First-principles data

crystal; symmetry; case; functional; remark; result
ordered Ta0.25Nb0.75Co2Ga; #221; -; BEEF-vdW; doubtful: it includes the strain energy of another functional's geometry; formation energy -0.31 eV/atom
ordered BeSn0.5Si0.5P2; #82; Ga(Si) center, sublattice concentration 1/5; r2SCAN+rVV10; doubtful: it includes the strain energy of another functional's geometry; substitution energy 0.61 eV